With DD-PBE0 on HSE06 geometries, we obtain for Ga on Al's site next to Ti on Al's site in wurtzite AlN [P63mc] (charge 0, spin 1/2, about C1 symmetry, nucleus: Al with 4 N at 1.88 to 1.90 Å, 3.03 Å from the atom with the most spin) (remark: the isotropic part lacks core polarization) an isotropic component of the aluminum-27 hyperfine interaction of 20.5 MHz and a ²⁷Al anisotropic hyperfine constant b (A∥ = a + 2b) of 0.87 MHz.
Calculations on F on O's site next to Zr on Al's site in α-Al2O3 [R-3c] (charge -1, spin 1/2, about C1 symmetry, nucleus: Al with 1 F at 1.73 Å and 5 O at 1.88 to 1.98 Å, 3.1 Å from the atom with the most spin) with r2SCAN on HSE06 geometries (remark: the isotropic part lacks core polarization) yield an isotropic component of the aluminum-27 hyperfine interaction of 18.3 MHz and a ²⁷Al anisotropic hyperfine constant b (A∥ = a + 2b) of 3.30 MHz.